Crystal & Symmetry & Functional & Result \\
\hline
BaAu10Sb & Pmmm & r²SCAN & interband ε2 (3 eV) 11; interband ε2 (5 eV) 5.5 \\
Hf$_{2}$Si & P6$_{3}$/mmc, no. 194 & r²SCAN & interband ε2 (3 eV) 18; interband ε2 (5 eV) 9.4 \\
Ba$_{3}$Ir$_{2}$Ga$_{3}$ & Cmcm, no. 63 & r²SCAN & interband ε2 (3 eV) 9.3; interband ε2 (5 eV) 4.2 \\
Nb$_{2}$V$_{3}$Ga & P6$_{3}$/mmc, no. 194 & r²SCAN & interband ε2 (0.5 eV) 98; interband ε2 (0.75 eV) 62; interband ε2 (1 eV) 52; interband ε2 (1.25 eV) 40; interband ε2 (1.5 eV) 30; interband ε2 (2 eV) 26 \\
BaAu$_{10}$Al$_{2}$ & Fmmm, no. 69 & r²SCAN & interband ε2 (3 eV) 6.6; interband ε2 (5 eV) 5.3 \\
Hf$_{4}$RuCu & P4/mmm, no. 123 & r²SCAN & interband ε2 (0.5 eV) 48; interband ε2 (0.75 eV) 35; interband ε2 (1 eV) 28; interband ε2 (1.25 eV) 27; interband ε2 (1.5 eV) 27; interband ε2 (2 eV) 19 \\
AuAsSe & Cm, no. 8 & r2SCAN+rVV10 & interband ε2 (3 eV) 12; interband ε2 (5 eV) 9.9 \\
PrSi$_{2}$ & I4$_{1}$/amd, no. 141 & r²SCAN & interband ε2 (0.5 eV) 71; interband ε2 (0.75 eV) 43; interband ε2 (1 eV) 32; interband ε2 (1.25 eV) 25; interband ε2 (1.5 eV) 25; interband ε2 (2 eV) 20 \\
Au2CuAl & C2/m & r²SCAN & interband ε2 (0.5 eV) 46; interband ε2 (0.75 eV) 25; interband ε2 (1 eV) 14; interband ε2 (1.25 eV) 9.7; interband ε2 (1.5 eV) 9.4; interband ε2 (2 eV) 10 \\
Y$_{2}$Pt$_{3}$CuSi$_{4}$ & P$\bar{4}$m2, no. 115 & r²SCAN & interband ε2 (0.5 eV) 44; interband ε2 (0.75 eV) 28; interband ε2 (1 eV) 23; interband ε2 (1.25 eV) 21; interband ε2 (1.5 eV) 18; interband ε2 (2 eV) 9.5 \\
Hf2BiP & R3m & r²SCAN & interband ε2 (3 eV) 14; interband ε2 (5 eV) 12 \\
TiAuZn$_{2}$ & F$\bar{4}$3m, no. 216 & r²SCAN & interband ε2 (0.5 eV) 9.1; interband ε2 (0.75 eV) 14; interband ε2 (1 eV) 28; interband ε2 (1.25 eV) 30; interband ε2 (1.5 eV) 23; interband ε2 (2 eV) 15 \\
BaCu$_{5}$Ga$_{2}$ & Immm, no. 71 & r²SCAN & interband ε2 (0.5 eV) 72; interband ε2 (0.75 eV) 56; interband ε2 (1 eV) 41; interband ε2 (1.25 eV) 34; interband ε2 (1.5 eV) 30; interband ε2 (2 eV) 9.3 \\
D019 MoCo$_{3}$ & - & r²SCAN & interband ε2 (3 eV) 29; interband ε2 (5 eV) 8.7 \\
Mg$_{2}$In & Pnma, no. 62 & r²SCAN & interband ε2 (0.5 eV) 134; interband ε2 (0.75 eV) 86; interband ε2 (1 eV) 63; interband ε2 (1.25 eV) 64; interband ε2 (1.5 eV) 43; interband ε2 (2 eV) 17 \\
Ca$_{2}$Pt$_{5}$Ag$_{5}$ & Pmmm, no. 47 & r²SCAN & interband ε2 (3 eV) 10; interband ε2 (5 eV) 4.6 \\
V$_{2}$NiRh$_{5}$ & I4/mmm, no. 139 & r²SCAN & interband ε2 (0.5 eV) 66; interband ε2 (0.75 eV) 69; interband ε2 (1 eV) 84; interband ε2 (1.25 eV) 78; interband ε2 (1.5 eV) 69; interband ε2 (2 eV) 60 \\
Am$_{2}$TiO$_{4}$ & I4/mmm, no. 139 & r2SCAN+U & interband ε2 (0.5 eV) 13; interband ε2 (0.75 eV) 11; interband ε2 (1 eV) 12; interband ε2 (1.25 eV) 15; interband ε2 (1.5 eV) 9.9; interband ε2 (2 eV) 2.4 \\
Hf$_{3}$Pd$_{2}$CuAl$_{3}$ & P$\bar{6}$2m, no. 189 & r²SCAN & interband ε2 (3 eV) 13; interband ε2 (5 eV) 9.8 \\
PdCr$_{2}$Se$_{4}$ & Fd$\bar{3}$m, no. 227 & r²SCAN & interband ε2 (3 eV) 11; interband ε2 (5 eV) 5.2 \\
Pd$_{6}$Ga$_{2}$Sb & P$\bar{6}$2m, no. 189 & r²SCAN & interband ε2 (3 eV) 9.6; interband ε2 (5 eV) 6.8 \\
L12 PdAu$_{3}$ & Pm$\bar{3}$m, no. 221 & r²SCAN & interband ε2 (0.5 eV) 5.1; interband ε2 (0.75 eV) 2.6; interband ε2 (1 eV) 11; interband ε2 (1.25 eV) 17; interband ε2 (1.5 eV) 16; interband ε2 (2 eV) 13 \\
PdTe$_{2}$ & Pnnm, no. 58 & r2SCAN+rVV10 & interband ε2 (3 eV) 10; interband ε2 (5 eV) 5.8 \\
La$_{3}$MgPd$_{2}$ & P4/mmm, no. 123 & r²SCAN & interband ε2 (0.5 eV) 72; interband ε2 (0.75 eV) 42; interband ε2 (1 eV) 24; interband ε2 (1.25 eV) 18; interband ε2 (1.5 eV) 16; interband ε2 (2 eV) 15 \\
PdAgZn14 & P4/mmm & r²SCAN & interband ε2 (0.5 eV) 80; interband ε2 (0.75 eV) 58; interband ε2 (1 eV) 50; interband ε2 (1.25 eV) 43; interband ε2 (1.5 eV) 34; interband ε2 (2 eV) 19 \\
BaAu$_{2}$ZnSn & I$\bar{4}$m2, no. 119 & r²SCAN & interband ε2 (3 eV) 5.8; interband ε2 (5 eV) 4.9 \\
MgAu4Al2 & P63/mmc & r²SCAN & interband ε2 (3 eV) 7.7; interband ε2 (5 eV) 3.8 \\
La$_{2}$NiCu$_{3}$Sn$_{4}$ & P$\bar{4}$m2, no. 115 & r²SCAN & interband ε2 (3 eV) 12; interband ε2 (5 eV) 8.8 \\
Pd6SiAs2 & P-62m & r²SCAN & interband ε2 (0.5 eV) 46; interband ε2 (0.75 eV) 33; interband ε2 (1 eV) 34; interband ε2 (1.25 eV) 28; interband ε2 (1.5 eV) 29; interband ε2 (2 eV) 26 \\
La$_{12}$Ni$_{6}$Bi & Im$\bar{3}$, no. 204 & r²SCAN & interband ε2 (3 eV) 13; interband ε2 (5 eV) 5.6 \\
Sc$_{2}$MgNi$_{2}$ & Immm, no. 71 & r²SCAN & interband ε2 (0.5 eV) 45; interband ε2 (0.75 eV) 35; interband ε2 (1 eV) 32; interband ε2 (1.25 eV) 26; interband ε2 (1.5 eV) 21; interband ε2 (2 eV) 18 \\
Sr$_{2}$MgIn & P4/mmm, no. 123 & r²SCAN & interband ε2 (0.5 eV) 106; interband ε2 (0.75 eV) 42; interband ε2 (1 eV) 16; interband ε2 (1.25 eV) 12; interband ε2 (1.5 eV) 14; interband ε2 (2 eV) 16 \\